Computed values

At the PBE level, SnNp2O2 in I4/mmm shows a ρ of 10.70 g/cm^3, an energy relative to the most stable decomposition products of -17 meV/atom, an E_coh of 5.89 eV atom⁻¹ and a N(EF) of 1.77 per eV per atom.
According to r2SCAN, Na2CrO4 in Fd-3m has a ρ of 3.13 g/cm^3, an energy relative to the most stable decomposition products of 29 meV/atom and an E_coh of 4.46 eV atom⁻¹. In the lab, Na2CrO4 (Cmcm) shows a cohesive energy of 2950.1 kJ/mol (enthalpy of atomisation at 298 K). In the lab, Na2CrO4 (orthorhombic, Cmcm) shows a density of 2.723 g/cm³ (298 K).
According to r2SCAN+U, Rb2TlFeF6 in Fm-3m has a ρ of 4.82 g/cm^3 and an energy relative to the most stable decomposition products of 27 meV/atom.
According to r2SCAN, LiSc2TaC2 in P63/mmc (no spin) has a ρ of 5.19 g/cm^3, an E_coh of 6.05 eV atom⁻¹ and a N(EF) of 0.53 per eV per atom.
According to r2SCAN, NaMnS2 in C2/m has a ρ of 3.16 g/cm^3, an energy relative to the most stable decomposition products of -46 meV/atom and an E_coh of 3.69 eV atom⁻¹.
At the r2SCAN+rVV10 level, LaHBr2 in P63/mmc shows a ρ of 4.90 g/cm^3 and an energy relative to the most stable decomposition products of -43 meV/atom.
At the r2SCAN level, WB3P5 in P63mc (spin polarization neglected) shows a ρ of 5.19 g/cm^3 and an E_coh of 5.26 eV atom⁻¹.
At the r2SCAN level, NaLiBeF4 in P63 shows a ρ of 2.24 g/cm^3, an energy relative to the most stable decomposition products of 54 meV/atom and an E_coh of 4.66 eV atom⁻¹.
According to r2SCAN+D4, Si3H3N2Cl7 in P1 has a ρ of 1.83 g/cm^3 and an energy relative to the most stable decomposition products of 65 meV/atom.
At the r2SCAN level, RuTiMn2O6 in R3 shows a ρ of 5.57 g/cm^3, an energy relative to the most stable decomposition products of 72 meV/atom, an E_coh of 5.59 eV atom⁻¹ and a N(EF) of 0.20 per eV per atom.
According to r2SCAN+rVV10, CsMn4SbP2 in P4mm has a ρ of 4.88 g/cm^3, an energy relative to the most stable decomposition products of 48 meV/atom, an E_coh of 3.61 eV atom⁻¹ and a N(EF) of 0.08 per eV per atom.
At the r2SCAN+D4 level, C3H7O3Br in P1 shows a ρ of 1.81 g/cm^3 and an energy relative to the most stable decomposition products of 295 meV/atom.
At the PBE+U level, V4Mn3LaO12 in C2/m shows a ρ of 5.34 g/cm^3 and a N(EF) of 0.07 per eV per atom.
According to r2SCAN, BiCs2Cl6 in P-3m1 has a ρ of 3.88 g/cm^3, an energy relative to the most stable decomposition products of 31 meV/atom, an E_coh of 2.86 eV atom⁻¹ and a N(EF) of 0.49 per eV per atom.
At the r2SCAN level, NiNb3S6 in P6322 shows a ρ of 5.04 g/cm^3, an energy relative to the most stable decomposition products of -11 meV/atom, an E_coh of 5.36 eV atom⁻¹ and a N(EF) of 0.37 per eV per atom. Experiment gives NiNb3S6 (P6322) a density of 5.15 g/cm³ (X-ray).
At the r2SCAN level, BiBa3As in Pnma shows a ρ of 5.07 g/cm^3, an energy relative to the most stable decomposition products of 1 meV/atom and an E_coh of 3.51 eV atom⁻¹.
At the r2SCAN level, Ga3In4Ni3 in Im-3m shows a ρ of 7.98 g/cm^3, an E_coh of 3.37 eV atom⁻¹ and a N(EF) of 0.19 per eV per atom.
At the r2SCAN+rVV10 level, ReNaOCl4 in P1 shows a ρ of 3.86 g/cm^3, an energy relative to the most stable decomposition products of 92 meV/atom and an E_coh of 3.82 eV atom⁻¹.
At the r2SCAN+U level, andradite garnet Fe2Ca3Si3O12 shows a ρ of 3.84 g/cm^3 and an energy relative to the most stable decomposition products of -19 meV/atom. In experiments on Fe2Ca3Si3O12 (Ia-3d), the density is 3.86 g/cm³ (andradite garnet).
According to PBE, GdAu6Si2 in P4/mmm has a ρ of 13.89 g/cm^3, an energy relative to the most stable decomposition products of 10 meV/atom, an E_coh of 3.81 eV atom⁻¹ and a N(EF) of 0.39 per eV per atom.
At the r2SCAN level, FeSbAs in Pmn21 (no spin) shows a ρ of 8.04 g/cm^3 and an E_coh of 3.33 eV atom⁻¹.
At the r2SCAN level, PdRe4Ta12Se2 in I4/mmm shows a ρ of 15.86 g/cm^3, an energy relative to the most stable decomposition products of 86 meV/atom, an E_coh of 7.47 eV atom⁻¹ and a N(EF) of 0.59 per eV per atom.
At the PBE level, LuKF4 in I41/a shows a ρ of 5.09 g/cm^3, an energy relative to the most stable decomposition products of 62 meV/atom and an E_coh of 5.20 eV atom⁻¹. In experiments on LuKF4 (phase not stated), the density is 5.2 g/cm³.
At the r2SCAN level, LuMn4Si2 in Cmmm shows a ρ of 7.11 g/cm^3, an energy relative to the most stable decomposition products of 36 meV/atom, an E_coh of 4.20 eV atom⁻¹ and a N(EF) of 0.33 per eV per atom.